1. Rh (space group Fm-3m), step along [1-12] on the (110) surface, unreconstructed, one layer high, from the vicinal (13 11 -1) surface with terraces 13.1 Å wide: r2SCAN+rVV10 on rescaled PBEsol geometries (remark: this method missed its lab check; not converged with the slab's thickness or the k-mesh; run without spin, though a magnetic state lies lower) step formation energy per period 295 meV, step formation energy per length 63.5 meV/Å
2. As-terminated In0.5Ga0.5As(001) capped with Al2O3, Al atom (bonded to 5 O at 1.84 to 2.12 Å and 1 As at 2.73 Å; bonded to the added O; 1.4 Å into the amorphous Al2O3 from the interface) at an As dangling bond (backed by one Al, one Ga and one In) with added OH (charge -1; spin moment 1 μB; 0.1 Å into the In0.5Ga0.5As from the interface) in a stack: PBEsol ΔSCF on HSE06 geometries (remark: atoms' shifts narrowly missed their lab check; one small model of the interface; the alloy is an ordered stand-in; the mean of any spin-split line; the passivant doesn't stay bonded at the defect; the defect has rebonded away from its first site; the frozen core made Al's shifts 12% off in test molecules) core-level Al 2p binding-energy shift (relative to the mean line inside the amorphous Al2O3 without the defect) -0.73 eV
3. TiSi (space group No. 62), bromine trapped by the titanium vacancy, Br adjacent to 4 Si and 4 Ti, with off-site displacement of host Si: DFT (r2SCAN) vibrational energy ħω of Br in the fixed host (lowest of three modes) 21 meV, vibrational energy ħω of Br in the fixed host (middle of three modes) 21 meV, vibrational energy ħω of Br in the fixed host (highest of three modes) 25 meV
4. pristine β-Si3N4(0001), C atom (in C6H17N2Si; bonded to 3 H and N; C-N 1.49 Å) of reacted SiMe2(NMe2)2 (split into C6H17N2Si (on N and Si) and H (on N)), at a coverage of 0.67/nm²: PBEsol ΔSCF on r2SCAN+rVV10 geometries (remark: not checked against measurements; the surface is metastable, as it has a lower form; other products may be lower) core-level C 1s binding-energy shift (relative to C bonded to 3 H and N in gaseous SiMe2(NMe2)2) -0.35 eV
5. amorphous In-Ga-Zn-O (In:Ga:Zn = 2:1:3), O atom (bonded to 1 In and 3 Zn at 1.96 to 2.30 Å), melt-quench model no. 4, without defects: LAK on r2SCAN geometries (remark: such values missed their lab check; a learned potential made the glass) quadrupole coupling C_Q of ¹⁷O 2.92 MHz
6. Si-Si bond cleavage in Si(SiH3)F2-SiH3 (a cluster model of silicon) by HF2⁻ in aqueous solution, associative attack at 1 molar etchant, with 4 more water molecules included explicitly: ωB97M-V/SMD//B3LYP-D4 (remark: this method missed its lab check; in ωB97M-V/SMD it lies below a neighboring minimum, so is no barrier from that side) Gibbs energy of the fourth transition state relative to the separated reactants (2 H transfers, 25 °C) 19.8 kJ/mol
7. TaN (space group No. 187), self-supporting film (orientation (0001), thickness 1.3 nm), ordered array of 6.7 nitrogen adatoms per nm² on the upper face of 9 atomic layers ending in tantalum on both sides: DFT (r2SCAN) height of N above the film's highest atom 1.04 Å, shortest distance from adsorbed N to Ta 1.94 Å
8. MnCl2(10-14), reaction Mn* + 2 Cl* + CH3OH(g) → Mn vacancy + MnCl(OCH3)(g) + HCl(g) at a top Mn atom (originally bonded to 5 Cl), 1.58 nm² surface cell: ωB97M-V//r2SCAN+rVV10 (remark: r2SCAN+rVV10 missed its lab check on which materials etch) overall reaction energy per atom removed 3.99 eV
9. surface reaction CHC(CF3)(O)O_ads → CHC(CF3)O_ads + O_ads on single-crystal Ir(100): harmonic transition-state theory on r2SCAN+rVV10//rev-vdW-DF2 (remark: the same calculation in rev-vdW-DF2 missed its lab check on barriers; the barrier may be too low, as DFT didn't follow the whole path) log10 of the forward rate constant in s⁻¹ (200 °C) 11.0, log10 of the forward rate constant in s⁻¹ (300 °C) 11.4, log10 of the forward rate constant in s⁻¹ (400 °C) 11.7, log10 of the backward rate constant in s⁻¹ (300 °C, per site at unit coverages) 4.5
10. bare Cu(111), C atom (in a molecule with no bond to the surface; bonded to H, N and C; one of 2 alike) of intact adsorbed pyrrole, coverage 1.14 per nm²: RPBE ΔSCF on r2SCAN+rVV10 geometries (remark: not checked against measurements; a charge-transfer final state, so the main line may lie higher) core-level C 1s binding-energy shift (relative to C bonded to H, N and C in gaseous pyrrole, after adding the adsorbate-free surface's work function) -0.76 eV
11. OH⁻-induced cleavage of the Sn-O bond in the Sn(CH3)2(OH)-OSn(OH)2CH3 cluster model of a tin-oxo resist, in aqueous solution, microsolvated by 3 additional H2O, c(etchant) = 1 mol/L, bond hydrolysis: ωB97M-V/SMD//B3LYP-D4 (remark: this method missed its lab check; includes the metal's uptake of water; the metal may hold too few waters; forms with a further bridge, which can be much lower, were left out) electronic energy of the reactant complex relative to the separated reactants -119.0 kJ/mol, electronic energy of the product complex relative to the separated reactants -106.7 kJ/mol
12. interstitial H in amorphous In-Ga-Zn oxide (In:Ga:Zn = 10:1:1), 177-atom sample no. 4, Fermi level at the conduction band minimum, against ½H2: hybrid DFT (HSE06) (remark: a learned potential made the glass; the activation energy is too high, to judge by measurements) lowest formation energy plus long-range migration barrier (charge +1) -0.17 eV
13. W (space group No. 229), ordered alloy formed by replacing 1 out of every 16 W atoms with Pt, W15Pt cell in Pm-3m, no net charge, uniaxial-stress tension in [100], other stress components zero: DFT (r2SCAN) transverse strain (perpendicular to the load and to [010], at 1% tensile strain) -0.3 %, transverse strain (perpendicular to the load and to [010], at 2.5% tensile strain) -0.8 %, transverse strain (perpendicular to the load and to [010], at 5% tensile strain) -1.5 %, transverse strain (perpendicular to the load and to [010], at 7.5% tensile strain) -2.3 %, transverse strain (perpendicular to the load and to [010], at 10% tensile strain) -3.2 %, transverse strain (perpendicular to the load and to [010], at 12.5% tensile strain) -4.1 %
14. a-GaZnO (Ga:Zn = 2:1), O atom (bonded to 2 Ga and 1 Zn; 1.60 Å from the defect) at an O vacancy (charge 0; the missing O was bonded to 3 Ga; nearest metals Ga at 1.4 Å, Ga at 2.2 Å, Ga at 2.8 Å, Zn at 3.3 Å and Ga at 3.3 Å): LAK on r2SCAN geometries (remark: such values missed their lab check; a learned potential made the glass) quadrupole coupling C_Q of ¹⁷O 4.81 MHz
15. Ti2AlC (space group No. 194), He diffusing interstitially, at the top of the highest barrier on the 3D diffusion pathway, 2 Ti and 2 C neighboring He: DFT (r2SCAN) (remark: rough, from a coarse k-mesh) relaxation volume 5.4 Å³
16. Ni2Si (space group No. 62), vacancy-mediated migration of Cd, at a Ni lattice site with a paired Ni vacancy, cell axes ordered b < a < c: DFT (r2SCAN) Bader charge of Cd (in the lowest state) 0.36 e, magnetic moment of Cd (in the lowest state) 0 μB, relaxation volume (in the lowest state) 5.2 Å³, shortest Cd-Ni distance (in the lowest state) 2.58 Å, shortest Cd-Si distance (in the lowest state) 2.59 Å
17. splitting of surface-bound AlH(CH3)2 into surface-bound Al(CH3)2 and H on the Al/Ir-terminated (110) face of IrAl already carrying 2.9 PF3 adsorbates per square nanometer, surface cell area 1.02 nm²: harmonic transition-state theory on rev-vdW-DF2 (remark: this method missed its lab check on clean surfaces' barriers; a bond is so stretched that an adsorbate may be little more than its pieces; no saddle, as the path falls straight to the products) log10 of the forward rate constant in s⁻¹ (200 °C) 10.8, log10 of the forward rate constant in s⁻¹ (300 °C) 11.1, log10 of the forward rate constant in s⁻¹ (400 °C) 11.3, log10 of the backward rate constant in s⁻¹ (300 °C, per site at unit coverages) 9.1
18. single O vacancy in the near-interface region of an amorphous SiO2/(-201)-oriented β-Ga2O3 structure, 6.1 Å into the β-Ga2O3 layer from interface 1, site with 4 gallium neighbours: DFT (r2SCAN) (remark: one site in one model; shallow levels aren't counted) stable charge with the Fermi level at the VBM of β-Ga2O3 2 e, stable charge with the Fermi level at the CBM of β-Ga2O3 0.00 e
19. the fourth intermediate in the aqueous cleavage of the Si-Si bond of SiF3-Si(SiH3)(GeH3)2 (a cluster model of SiGe) by HF2⁻, 3 further explicit waters, etchant at 1 mol/L, associative path; at this point: with the bond broken and a new group on the center: ωB97M-V/SMD//B3LYP-D4 intrinsic atomic orbital charge on the central Si 2.01 e, intrinsic atomic orbital charge on the leaving Si -0.42 e, Si-O Wiberg bond order (new bond) 0.40
20. vacant O site near the interface between SiO2 and relaxed Si0.25Ge0.75(001), 1.4 Å into the amorphous SiO2 from interface 1, total charge 0, reaction: Si-Si + H2 → Si-H + H-Si: DFT (r2SCAN) (remark: one path at one site in one model; the reactants have a lower arrangement; not checked against measurements) energy of the initial state relative to the neutral site alone and H2 in the gas 0.03 eV
21. zinc-blende SiGe (space group F-43m), interstitial Mn, an ordered alloy, charge +2, spin 5/2, about Td symmetry, nucleus: Mn with 4 Si at 2.51 to 2.52 Å and 6 Ge at 2.83 Å, part of the defect and with the most spin: PBEsol on HSE06 geometries (remark: transition-metal guests' couplings missed their lab check; the orbital term is left out, and may be large) isotropic ⁵⁵Mn hyperfine coupling a -69.2 MHz, axial ⁵⁵Mn hyperfine coupling b (A∥ = a + 2b) 0.00 MHz
22. a bilayer of WSSe (S-W-Se from the bottom) on WSSe (Se-W-S from the bottom) sliding from AbA BcB to AbA CaC stacking, at +4% biaxial strain, sites lettered from the bottom, anions in capitals: r2SCAN+rVV10 (remark: not checked against measurements) energy of a shear domain wall (Frenkel-Kontorova model) 0.893 eV/nm, energy of a tensile domain wall (Frenkel-Kontorova model) 1.427 eV/nm, width of a tensile domain wall (Frenkel-Kontorova model) 6.02 nm
23. rutile (TiO2), Hg incorporated on the Ti sublattice, total magnetic moment 1 μB for q = +1 and 0 μB for q = 0: HSE06 + one-dimensional multiphonon theory (remark: one charge is never the lowest (negative U); depends on the cell's size; other routes probably dominate; such values missed their lab check badly, and real capture can be far faster) direct multiphonon capture cross-section at 300 K (electron capture at charge +1) 6.6e-21 cm², direct multiphonon capture cross-section at 150 K (electron capture at charge +1) 1.3e-21 cm², direct multiphonon capture cross-section at 450 K (electron capture at charge +1) 4.3e-20 cm², direct multiphonon capture coefficient at 300 K (electron capture at charge +1) 8.1e-14 cm³/s, activation energy of the capture cross-section near 300 K (electron capture at charge +1) 0.10 eV
24. dried amorphous SiO2, with strained, exposed Si and 1.4 free OH per nm², reaction O-H* + InMe3 → O-InMe2* + CH4 (first ligand exchange), 1.45 nm² supercell: HSE06-D3(BJ)//r2SCAN+rVV10 with a ωB97M-V cluster correction (remark: not checked against measurements; may bind too strongly, as part of the slab is held; one patch of a glass that a learned potential made) adsorption energy before reaction (negative if bound) -0.93 eV
25. bare Ag(111), ordered monolayer of the sulfonic acid C4H10O3S (R-SO3H → RSO3* + ½ H2, R = butyl), 3.47 molecules per nm², 1 per cell: rev-vdW-DF2 (remark: this kind of calculation missed its lab check) monolayer thickness (from the uncoated surface's top atom to the molecules', not counting H) 5.0 Å
26. F⁻(aq) with NH4⁺(aq) cleaving the Si-Si bond of SiH2-Si on an edge of a ten-atom silicon cluster capped with H modelling a (100) surface, explicit solvation by 3 extra waters, 1 molar etchant in preassociated form, associative channel: ωB97M-V/C-PCM//B3LYP-D4 (remark: this method missed its lab check; the change with temperature is unreliable) log10 of the Eyring rate per bond in s⁻¹ (80 °C, 1 mol/L of preassociated etchant) -2.9
27. amorphous In-Ga-Zn oxide (In:Ga:Zn = 3:2:1), O atom (neighbours Ga at 1.90 Å (which has 5 O), Zn at 1.97 Å (4 O), In at 2.19 Å (6 O), In at 2.23 Å (6 O)), defect-free, quenched sample 8, 1 eV broadening, energy scale calibrated to ZnO's measured peak: LAK with a full core hole on r2SCAN geometries (remark: such values missed their lab check; a learned potential made the glass) onset of the O K-edge absorption (where the cross-section reaches 0.25 Mb) 532.53 eV, centroid of the O K-edge absorption (over 528 to 548 eV) 538.58 eV, peak energy of the O K-edge absorption (1st of 3 peaks) 534.8 eV, peak energy of the O K-edge absorption (2nd of 3 peaks) 537.1 eV, peak energy of the O K-edge absorption (3rd of 3 peaks) 539.9 eV
28. Co(0001) slab, initially bare, with Cl surface coverage of 9.5 atoms per square nanometre, removal of one surface atom as CoCl2(g), 0.63 nm² surface cell: r2SCAN+rVV10 (remark: not checked against measurements; an upper bound) removal energy (at the easiest site found, with any ligands taken from the surface) 3.07 eV
29. ZnTe, Sn incorporated on the Zn sublattice, minimum-energy configuration at every charge state: DD-r2SCAN (remark: not checked against measurements) transition level above valence band (+1/0) 1.15 eV, pressure coefficient of the transition level's height above the valence band (+1/0) 19 meV/GPa, pressure coefficient of the transition level's depth below the conduction band (+1/0) 87 meV/GPa
30. a shorted capacitor of polar (Pca21) Hf0.5Zr0.5O2 (001) between Si-ended CoSi2(001) electrodes, 8 cation planes thick, ordered alloy, fluorite-type CoSi2 strained to fit the film, abrupt single-domain model, polarization counted from cubic fluorite, with 1/2 O removed and 1/2 N added for each outermost cation at its top interface, polarized away from the top interface: RPBE on r2SCAN+rVV10 geometries (remark: the same calculation in HSE06 missed its lab check; the electrode is strained by up to 5.1%) electron barrier (interface that the polarization points away from) 1.35 eV, electron barrier (interface that the polarization points toward) 1.37 eV, hole barrier (interface that the polarization points away from) 2.78 eV, hole barrier (interface that the polarization points toward) 2.75 eV
31. polar Pca2₁ phase of HfO2 with 6.25 cat.% Gd and compensating vacancies on 1.56% of O sites, (001) layer under equibiaxial strain of -1%, one Hf30Gd2O63 special quasi-random cell, domain-wall-free polarization reversal through the tetragonal phase: DFT-LDA (remark: not checked against measurements; the tetragonal structure is distorted) switching barrier 64.9 meV per formula unit, energy of the reversed state relative to the start, with the dopants left in place 22.9 meV per formula unit, spontaneous polarization (half the charge switched along c) 53.7 μC/cm²
32. β-Ga2O3 (space group No. 12), Re incorporated on the Ga sublattice, charge +4, on the Ga site with 4 O at 1.84 to 1.87 Å, atom: Ga with 6 O at 1.90 to 2.33 Å, 3.7 Å from the defect: PBEsol ΔSCF on r2SCAN geometries (remark: such values missed their lab check, which had only other elements) core-level Ga 2p binding-energy shift (relative to the same site in the perfect crystal) 1.40 eV, core-level Ga 2p binding-energy shift (relative to the mean over Ga's sites in the perfect crystal) 1.34 eV